Computed values

An O atom (neighbours Ga at 1.81 Å (which has 4 O), Ga at 1.82 Å (4 O), Zn at 2.01 Å (5 O)) in amorphous phase of InGaZnO4 (3 K/ps quench) (defect-free, quenched sample 6, 1 eV broadening, energy scale calibrated to ZnO's measured peak) was studied in r²SCAN with half a core hole (remark: such values missed their lab check; a learned potential made the glass), where its E_onset (O K-edge, σ = 0.25 Mb) equals 532.70 eV, its intensity-weighted mean energy of the O K-edge absorption (528–548 eV) equals 539.47 eV, its X-ray absorption peak energy Ep (O K edge, 1st of 2 peaks) equals 536.9 eV and its energy of the 2nd of 2 peaks in the O K-edge XANES equals 543.3 eV.

An O atom (neighbours Zn at 1.91 Å (which has 2 O), Zn at 2.00 Å (4 O), Zn at 2.09 Å (4 O), In at 2.24 Å (6 O); 2.84 Å from the defect) at an O vacancy (charge 0; the missing O was bonded to 1 In and 3 Zn; nearest metals Zn at 1.3 Å, Zn at 1.5 Å, Zn at 2.1 Å, In at 2.6 Å and In at 3.4 Å) in amorphous In-Zn oxide (In:Zn = 1:5) (1 eV broadening, energy scale calibrated to ZnO's measured peak) was studied in LAK with a full core hole on r²SCAN geometries (remark: such values missed their lab check; a learned potential made the glass; includes a lasting rearrangement of the glass), where its E_onset (O K-edge, σ = 0.25 Mb) equals 531.67 eV, its intensity-weighted mean energy of the O K-edge absorption (528–548 eV) equals 538.49 eV, its X-ray absorption peak energy Ep (O K edge, 1st of 4 peaks) equals 533.8 eV, its energy of the 2nd of 4 peaks in the O K-edge XANES equals 536.1 eV, its hν at O K-edge XAS peak 3 of 4 equals 540.8 eV and its E_peak (O K-edge XAS, peak 4 of 4) equals 547.0 eV.